## Sn₂TaZrS₈ [C2/m]
HSE12s+SOC results
volume: 23.5 Å³ per atom

## MgCd3S2Se2 [Fmm2]
MACE-MPA-0+D3(BJ) (machine-learned potential) results
shear modulus (Hill average): 12.65 GPa
Young's modulus (Hill average): 35.01 GPa
Poisson's ratio (Hill average): 0.384
longitudinal speed of sound in a polycrystal: 3.822 km/s
transverse speed of sound in a polycrystal: 1.656 km/s
elastic Debye temperature: 187.3 K

## LuBrI₂ [P2₁/m]
r2SCAN+D3(BJ) results
static dielectric constant: 6.8

## Sc4GaB3O12 [P-1]
GGA-PBEsol results
electron effective mass: 0.60 electron masses

## PbRb₂As₂ [Ibam]
DD-r2SCANH results
calculated band gap: 1.50 eV

## Pb3Hf2ZrO9 [P3m1]
GGA-PBEsol results
static dielectric constant: 48.5

## CsRbLi4Bi2 [Pmm2]
HSE results
calculated band gap: 0.75 eV

## TaLuO₄ [Cmc2₁]
GGA-PBEsol results
remark: without LO-TO splitting
highest zone-center phonon: 912 cm⁻¹